At the r2SCAN+rVV10 level, the reaction O-Sn(NMe2)3* + OH → O-Sn(NMe2)2(OH)* + NMe2 (ligand's substitution by a radical; following O-H* + Sn(NMe2)4 → O-Sn(NMe2)3* + HNMe2; the grafted Sn is bonded to one O of the surface) on OH-terminated α-cristobalite SiO<sub>2</sub>(101), 4.9 single SiOH/nm² (1.63 nm² cell) (remark: the saddle may be that of another motion) shows a TS distance between the Sn and O atoms that become bonded of 1.96 angstrom, a d(Sn–N) at the TS (bond cleaved) of 3.15 angstrom and a lower-bound estimate of the transition structure's imaginary frequency of 57 1/cm.